formula  space group  case  functional  result
Fe3B  I-42m  +1.5% (001) biaxial strain  PBEsol+DMFT  largest local d moment surviving at long times in the paramagnet 1.123 Bohr magnetons; maximum instantaneous local moment of a d shell 2.049 Bohr magnetons; m*/m_band 2.361
Fe6Si  R-3m  under 7.5 GPa  PBEsol+DMFT  largest local d moment surviving at long times in the paramagnet 1.984 Bohr magnetons; maximum instantaneous local moment of a d shell 2.402 Bohr magnetons
CaFe2B2  I4/mmm  -  PBEsol+DMFT  largest local d moment surviving at long times in the paramagnet 0.508 Bohr magnetons; maximum instantaneous local moment of a d shell 1.735 Bohr magnetons; m*/m_band 1.730
CrPtPd6  P4/mmm  -  PBEsol+DMFT  largest local d moment surviving at long times in the paramagnet 4.069 Bohr magnetons; maximum instantaneous local moment of a d shell 4.202 Bohr magnetons
Ni4GaSn2Sb  I4/mmm  -  PBEsol+DMFT  largest local d moment surviving at long times in the paramagnet 0.086 Bohr magnetons; maximum instantaneous local moment of a d shell 0.956 Bohr magnetons; m*/m_band 1.231
Fe2Ni3Cu  P4/mmm  -  PBEsol+DMFT  largest local d moment surviving at long times in the paramagnet 2.089 Bohr magnetons; maximum instantaneous local moment of a d shell 2.506 Bohr magnetons
Sn3CoNi12  P4/mmm  -  PBEsol+DMFT  largest local d moment surviving at long times in the paramagnet 1.481 Bohr magnetons; maximum instantaneous local moment of a d shell 1.817 Bohr magnetons
HfMoNb  I4mm  -  PBEsol+DMFT  largest local d moment surviving at long times in the paramagnet 0.146 Bohr magnetons; maximum instantaneous local moment of a d shell 1.738 Bohr magnetons; m*/m_band 1.089